Calculated properties

FeNi₃ (P4/mmm, no. 123); r2SCAN; real relative permittivity (n² − k²) at 633 nm -8.4; dielectric loss factor ε″ at 633 nm wavelength 24
BaZn₂In (R3m, no. 160); r2SCAN; bare Drude plasma energy 4.47 eV; lowest principal unscreened plasma frequency 2.80 eV; lowest plasmon energy 9.56 eV; localised surface plasmon Q factor (−ε_1/ε_2) for 633 nm light 0.65; solar absorptance α_s (opaque) 42 %; daylight transmittance of a 10 nm film 46 %